Simulation summary

Within r²SCAN on HSE06 geometries, the (La<sub>Hf</sub> + P<sub>Si</sub>) complex in hafnon (hafnium silicate) (charge +1, spin 1/2, about C2v symmetry, nucleus: Hf with 8 O at 2.08 to 2.34 Å, 2.15 Å from the atom with the most spin, mean of 2 alike) (remark: not a gapped ground state in this method; the isotropic part lacks core polarization) is found to have an A<sub>iso</sub>(¹⁷⁷Hf) of -8.30 MHz and a ¹⁷⁷Hf anisotropic hyperfine parameter b (A∥ = a + 2b) of 1.65 MHz.
Within HSE06 on r²SCAN geometries, a Ga atom (bonded to 4 O; to 5 O without the defect; 2.14 Å from the defect) at an O vacancy (charge +2; the missing O was bonded to 2 Ga and 2 Zn; nearest metals Ga at 2.1 Å, Ga at 2.3 Å, Zn at 2.4 Å, Zn at 2.7 Å and Ga at 3.6 Å) in amorphous gallium zinc oxide with an atomic Ga:Zn ratio of 2:1 (remark: such values missed their lab check; a learned potential made the glass) is found to have a ⁷¹Ga C_Q of -14.3 MHz.
Within r²SCAN+rVV10, a single Cr adatom on Si(100)-(2×1):Cl (1 Cl per Si dimer atom) (remark: this method missed its lab check on metal adatoms; the adatom is metastable, as it's lower once it enters or rearranges the surface; may depend on the cell and k-mesh) is found to have an adatom adsorption energy E<sub>ads</sub> (gas-phase atom as zero, negative if bound) of -1.944 eV.
Within r²SCAN ΔSCF, the (V<sub>Cd</sub> + H<sub>i</sub>) complex in cadmium telluride (CdTe) (charge +1, atom: Cd with 3 Te at 2.75 to 2.77 Å, 5.1 Å from the defect) (remark: such values missed their lab check, which had only other elements) is found to have a Cd 3d XPS chemical shift relative to the defect-free host of 0.66 eV, a Cd 3d BE shift due to initial-state effects, relative to the perfect lattice of 0.60 eV and a final-state relaxation contribution to the Cd 3d BE shift from the perfect-lattice value of 0.06 eV.